Simulation summary

When a Ga atom (bonded to 4 O at 1.84 to 1.86 Å) (the lower in coupling of 2 such) in Ga2O3 in the amorphous state (non-defective cell, melt-quench realization 8) is calculated with r2SCAN (remark: such values missed their lab check; a learned potential made the glass), the C_Q(⁷¹Ga) is -21.7 MHz and the ηQ is 0.78.
When interstitial Pt in MgZnSe2 (P-4m2) (an ordered alloy, in the growth that favours it most, with chemical potentials relative to the elements of -0.18 eV for Pt) is calculated with r²SCAN+rVV10 with HSE06 band edges (remark: a lower state may be missing; not checked against measurements), the formation energy at the VBM for charge state +2 is 0.88 eV, the formation energy at the VBM for charge state +1 is 1.30 eV, the formation energy at the VBM for charge state 0 is 1.97 eV, the formation energy at the VBM for charge state -1 is 5.15 eV, the formation energy at the VBM for charge state -2 is 8.01 eV and the defect formation energy with EF halfway between the VBM and CBM is 1.97 eV.
We ran optB88-vdW//rev-vdW-DF2 on the loss of one O atom from adsorbed CCCHO to the Ir(100) surface, leaving CHCC* and O* (remark: not checked against measurements) and found that its reaction energy at infinite separation of the adsorbed species is 0.33 eV.
When a Ge dangling bond (backed by two Ge and one Si) with added OH near the interface of SiO2 on relaxed Si0.25Ge0.75(001) (0.5 Å into the Si0.25Ge0.75 from interface 2) is calculated with r2SCAN (remark: one site in one model; this method missed its lab check), the O–H bond length in charge state 0 is 0.964 Å, the harmonic wavenumber of the O-H stretching vibration for charge state 0 is 3778 1/cm, the anharmonic O–H stretch-mode frequency at charge state 0 is 3608 1/cm, the O-D stretch frequency in the harmonic approximation, charge state 0 is 2751 1/cm and the anharmonic O-D stretching frequency, charge state 0 is 2660 1/cm.
We ran PBEsol on the band of the O-H stretch of hydrogen-bonded OH bonded to Si (the 2nd highest in wavenumber of 3 such; one mode per cell) at the reacting site after the step O-H* + SiMe3(OEt) → O-SiMe2(OEt)* + CH4 on amorphous SiO2 with 4.1 OH per nm² (1.5 nm² cell) (remark: not checked against measurements; one small patch, and a learned potential made the glass; the product may have lower forms; rough, from few k-points) and found that its infrared intensity per cell, sum of the two in-plane polarizations is 1000 km/mol.
We ran ωB97M-V//ωB97X-D3(BJ) (ωB97X-V for some structures) on the product complex for the gas-phase protonolysis reaction RuHF4 + H2 → RuH2F3 + HF (quartet PES) (remark: not checked against measurements) and found that its relative enthalpy at 298 K (vs. separated reactants) is 80.5 kJ/mol.
We ran r²SCAN+rVV10//rev-vdW-DF2 on atomic N adsorbed on Ru(0001) precovered with 0.6 cymene per nm² (1.59 nm² cell, cymene: p-cymene) (remark: the same calculation in rev-vdW-DF2 missed its lab check on clean surfaces) and found that its E_form using NH3 gas and H2 gas as references is -0.42 eV.
When the gas-phase protolysis In(CH3)2(OH) + H2O → In(CH3)(OH)2 + CH4 is calculated with ωB97M-V//ωB97X-D3(BJ), the heat of reaction ΔH at 298 K is -52.8 kJ/mol, the ΔrG(100 °C, 1 bar) is -45.9 kJ/mol, the ΔrG(200 °C, 1 bar) is -44.3 kJ/mol, the ΔrG(300 °C, 1 bar) is -42.6 kJ/mol and the ΔrG(400 °C, 1 bar) is -41.0 kJ/mol.